Simulation summary

solid Bi(C15H39N4Si3) (C15H39N4Si3 has SMILES C[Si](C)(C)[N-]CCN(CC[N-][Si](C)(C)C)CC[N-][Si](C)(C)C), molecular crystal, space group R-3, Z = 2 in the primitive cell by rev-vdW-DF2 (remark: this method missed its lab check on differences between like compounds; this functional's sublimation energies depend on the pseudopotentials) → static sublimation energy (no vibrations) 140.4 kJ/mol, sublimation enthalpy at 298 K 136.5 kJ/mol, energy to separate the crystal into unrelaxed molecules 145.3 kJ/mol, energy change of a free molecule on relaxing from its shape in the crystal -4.9 kJ/mol
solid Ti(C11H19N2)3(C2H2N3) (C11H19N2 has SMILES CC(C)(C)c1cc(C(C)(C)C)[n-]n1, C2H2N3 has SMILES c1nc[n-]n1), molecular crystal, space group P21/c, Z = 4 in the primitive cell by r2SCAN+rVV10//rev-vdW-DF2 (remark: the same calculation in rev-vdW-DF2 missed its lab check on differences between like compounds) → static sublimation energy (no vibrations) 186.3 kJ/mol, sublimation enthalpy at 298 K (estimated as the static energy minus 2RT) 181.4 kJ/mol
solid Bi(C9H18NSe2)3 (C9H18NSe2 has SMILES CCCCN(CCCC)C(=[Se])[Se-]), molecular solid with P-1 symmetry, 4-formula-unit primitive cell, idealized ordered version of a disordered crystal by r2SCAN+rVV10//rev-vdW-DF2 (remark: the same calculation in rev-vdW-DF2 missed its lab check on differences between like compounds) → static sublimation energy (no vibrations) 277.6 kJ/mol, sublimation enthalpy at 298 K (estimated as the static energy minus 2RT) 272.6 kJ/mol
solid Fe(C17H29)(C13H19) (C17H29 has SMILES CC(C)(C)c1cc(C(C)(C)C)[c-](C(C)(C)C)c1, C13H19 has SMILES C=C(C)[CH-]C1=CCC2CC1C2(C)C), molecules packed in space group P212121, Z(primitive) = 4 by r2SCAN+rVV10//rev-vdW-DF2 (remark: the same calculation in rev-vdW-DF2 missed its lab check on differences between like compounds) → static sublimation energy (no vibrations) 144.0 kJ/mol, sublimation enthalpy at 298 K (estimated as the static energy minus 2RT) 139.0 kJ/mol
solid Fe(C8H13O3)3 (C8H13O3 has SMILES CC([O-])=CC(=O)OC(C)(C)C), molecular crystal, space group P21/c, Z = 4 in the primitive cell by r2SCAN-D4//rev-vdW-DF2 (remark: the same calculation in rev-vdW-DF2 missed its lab check on differences between like compounds) → static sublimation energy (no vibrations) 144.2 kJ/mol, sublimation enthalpy at 298 K (estimated as the static energy minus 2RT) 139.3 kJ/mol, D4 dispersion part of the static sublimation energy 102.1 kJ/mol
solid Ti(C9H20N3)2Cl2 (C9H20N3 has SMILES CCN=C([N-]C(C)(C)C)N(C)C), hypothetical molecular crystal built by substitution in the Zr analogue's structure, P21/c, 4 f.u. in the primitive cell, crystallographic disorder replaced by an ordered arrangement by PBE0-D4//rev-vdW-DF2 (remark: the same calculation in rev-vdW-DF2 missed its lab check on differences between like compounds) → static sublimation energy (no vibrations) 135.5 kJ/mol, sublimation enthalpy at 298 K (estimated as the static energy minus 2RT) 130.5 kJ/mol, D4 dispersion part of the static sublimation energy 137.0 kJ/mol
the sublimation 1/2 Ga2(C9H14N2)2(Me)2(s) → GaC10H17N2(g) (C9H14N2 has SMILES CC(C)(C)[N-]Cc1ccc[n-]1), molecular crystal, space group C2/c, 4 formula units per primitive cell, hypothetical packing copied from the Al analogue by rev-vdW-DF2 (remark: this method missed its lab check on differences between like compounds; this functional's sublimation energies depend on the pseudopotentials) → static sublimation energy (no vibrations) 163.6 kJ/mol, sublimation enthalpy at 298 K (estimated as the static energy minus 2RT) 158.6 kJ/mol
the sublimation Cu3(C9H15N2)3(s) → Cu3(C9H15N2)3(g) (C9H15N2 has SMILES CC(C)c1cc(C(C)C)[n-]n1), molecular crystal, space group P21/c, 4 formula units per primitive cell by rev-vdW-DF2 (remark: this method missed its lab check on differences between like compounds; this functional's sublimation energies depend on the pseudopotentials) → static sublimation energy (no vibrations) 201.8 kJ/mol, sublimation enthalpy at 298 K (estimated as the static energy minus 2RT) 196.9 kJ/mol, energy to separate the crystal into unrelaxed molecules 220.1 kJ/mol, energy change of a free molecule on relaxing from its shape in the crystal -18.3 kJ/mol
solid Fe2(C4H8Se2)(CO)6 (C4H8Se2 has SMILES CC(C[Se-])C[Se-]), molecular crystal, space group Pnma, Z = 4 by rev-vdW-DF2 (remark: this method missed its lab check on differences between like compounds; this functional's sublimation energies depend on the pseudopotentials) → static sublimation energy (no vibrations) 105.8 kJ/mol, sublimation enthalpy at 298 K 101.3 kJ/mol, energy to separate the crystal into unrelaxed molecules 110.7 kJ/mol, energy change of a free molecule on relaxing from its shape in the crystal -4.9 kJ/mol
sublimation Ca2(iPr-guan)4(s) → Ca2(iPr-guan)4(g), molecular solid in P-1, primitive cell of 2 formula units, assumed to pack like the corresponding strontium compound by r2SCAN-D4//rev-vdW-DF2 (remark: the same calculation in rev-vdW-DF2 missed its lab check on differences between like compounds) → static sublimation energy (no vibrations) 161.5 kJ/mol, sublimation enthalpy at 298 K (estimated as the static energy minus 2RT) 156.6 kJ/mol, D4 dispersion part of the static sublimation energy 127.3 kJ/mol
solid Eu(C2H12B2N)3(thf) (C2H12B2N has SMILES [BH3-][N+]([BH3-])(C)C), molecular crystal, space group Pca21, 8 formula units per primitive cell, an ordered model of a disordered crystal by r2SCAN-D4//rev-vdW-DF2 (remark: the same calculation in rev-vdW-DF2 missed its lab check on differences between like compounds) → static sublimation energy (no vibrations) 115.8 kJ/mol, sublimation enthalpy at 298 K (estimated as the static energy minus 2RT) 110.9 kJ/mol, D4 dispersion part of the static sublimation energy 78.8 kJ/mol
sublimation 1/4 Zn4(C4H10NO)4(Me)4(s) → ZnC5H13NO(g) (C4H10NO has SMILES CCN([O-])CC), molecular crystal, space group P21/c, Z = 4 in the primitive cell by PBE0-D4//rev-vdW-DF2 (remark: the same calculation in rev-vdW-DF2 missed its lab check on differences between like compounds) → static sublimation energy (no vibrations) 144.6 kJ/mol, sublimation enthalpy at 298 K (estimated as the static energy minus 2RT) 139.7 kJ/mol
solid Re(C7H11)(CO)3 (C7H11 has SMILES C=C(C)[CH-]C(=C)C), molecular solid in P21/m, primitive cell of 2 formula units, assumed to pack like the corresponding manganese compound by rev-vdW-DF2 (remark: this method missed its lab check on differences between like compounds; this functional's sublimation energies depend on the pseudopotentials) → static sublimation energy (no vibrations) 97.1 kJ/mol, sublimation enthalpy at 298 K 92.0 kJ/mol, energy to separate the crystal into unrelaxed molecules 98.0 kJ/mol, energy change of a free molecule on relaxing from its shape in the crystal -0.9 kJ/mol
solid Fe(C16H23Si)2 (C16H23Si has SMILES CC(C)(C)c1c[c-]([Si](C)(C)C)c2ccccc12), molecular crystal, space group P21/c, 4 formula units per primitive cell, an ordered model of a disordered crystal by PBE0-D4//rev-vdW-DF2 (remark: the same calculation in rev-vdW-DF2 missed its lab check on differences between like compounds) → static sublimation energy (no vibrations) 133.3 kJ/mol, sublimation enthalpy at 298 K (estimated as the static energy minus 2RT) 128.4 kJ/mol, D4 dispersion part of the static sublimation energy 161.5 kJ/mol
sublimation 1/2 Zn2(C17H32N3)2(Et)2(s) → ZnC19H37N3(g) (C17H32N3 has SMILES CCN(CC)C(=NC1CCCCC1)[N-]C1CCCCC1), molecular crystal, space group P-1 by r2SCAN+rVV10//rev-vdW-DF2 (remark: the same calculation in rev-vdW-DF2 missed its lab check on differences between like compounds) → static sublimation energy (no vibrations) 177.1 kJ/mol, sublimation enthalpy at 298 K 173.9 kJ/mol
solid Al(acac)3, molecular crystal, space group P21/c, 12 formula units per primitive cell by PBE0-D4//rev-vdW-DF2 (remark: the same calculation in rev-vdW-DF2 missed its lab check on differences between like compounds) → static sublimation energy (no vibrations) 126.6 kJ/mol, sublimation enthalpy at 298 K (estimated as the static energy minus 2RT) 121.6 kJ/mol, D4 dispersion part of the static sublimation energy 136.5 kJ/mol